Simulation summary

| Compound | Space group | System | Method | Remark | Result |
|---|---|---|---|---|---|
| bixbyite indium oxide | Ia-3 | titanium-oxygen pair (Ti_{In}–Oᵢ), charge +2, C1 symmetry, local vibrational mode: the only one found about its light atoms, mainly a stretch of O-O | HSE06 at r²SCAN's lattice | its lab check passed, but had no case like this; further local modes may be missing | mode frequency (harmonic) 1287 1/cm |
| hydroxylated α-Al2O3(0001), with 15.3 bridging OH per nm² | - | band of the antisymmetric C-H stretch of CH3 bonded to Si (6 modes per cell) at the reacting site before the step O-SiMe3* + ZnEt2 → O-ZnEt* + SiMe3Et (earlier: SiMe3(NMe2) binds at O-H and loses NMe2 as HNMe2), 1.4 nm² cell | r²SCAN+rVV10 | not checked against measurements | IR intensity per cell with the field normal to the surface 32 km/mol |
| α-cristobalite SiO₂(101) slab bearing 4.9 single silanols (≡Si-OH) per square nanometer of surface | - | band of the O-H stretch of OH bonded to Al and Si (mixed with the O-H stretch of weakly hydrogen-bonded OH bonded to Si; one mode per cell) at the reacting site after the step O-SiMe3* + Al2Me6 → O-Al2Me5* + SiMe4 (earlier: SiMe3(NMe2) binds at O-H and loses NMe2 as HNMe2), lateral cell size 1.6 nm² | r²SCAN+rVV10 | not checked against measurements; the product may have lower forms | IR intensity per cell with the field normal to the surface 25 km/mol |
| clean Cu₂O(111) | - | C atom (in C4H10Ga; bonded to 2 H, C and Ga; one of 2 alike) of reacted GaEt3 (split into C4H10Ga (on O) and C2H5CuO (with CuO from the slab, with no bond to the surface)), coverage = 0.81/nm2 | r²SCAN ΔSCF on r²SCAN+rVV10 geometries | its lab check passed, but had no case like this; another termination may be more stable; the surface is metastable, as it has a lower form; includes a rearrangement of the slab; other products may be lower | E_B(C 1s) (adsorbate-free surface E_vac = 0, calibrated to one experimental line) 288.82 eV |
| clean Ir(111) | - | ordered monolayer of the carboxylic acid C7HF5O2 (R-COOH → RCOO* + ½ H2, R = pentafluorophenyl) | optB88-vdW on rev-vdW-DF2 geometries | not checked against measurements; a thicker slab probably binds a little more strongly; a small difference, which magnifies errors | grafting energy per additional molecule between grafting densities of 2.62 and 3.14 nm⁻² (negative = favourable) -2.1 eV; grafting energy per additional molecule between grafting densities of 3.14 and 3.93 nm⁻² (negative = favourable) -2.2 eV |
| gaseous isobutane | - | C atom (bonded to 3 H and C; one of 3 alike), free gas-phase molecule | all-electron r²SCAN ΔSCF on r²SCAN+rVV10 geometries | - | C 1s chemical shift referenced to the carbon atom bonded to 4 H in the free CH₄ molecule -0.46 eV |
| the reaction Mo((CH3)3CN)2Cl2* → Mo((CH3)3CN)2Cl* + Cl* on Mo(110) precovered with 5.7 CH3 per nm² | - | 1.75 nm² cell | rev-vdW-DF2 | this method missed its lab check on clean surfaces' barriers; a ligand has nearly left the adsorbed molecule; the saddle has no imaginary mode on a rigid slab | activation energy from the adsorbed reactant 0.22 eV |
| CHC adsorbed on Rh(100) | - | simulation cell of 1.16 nm² in the surface plane | r²SCAN+rVV10//rev-vdW-DF2 | a forced packing, past saturation | average formation energy per adsorbate with respect to CH₄ and H₂ gases, 10.3 adsorbates/nm² 3.22 eV; average formation energy per adsorbate with respect to CH₄ and H₂ gases, 11.2 adsorbates/nm² 3.50 eV |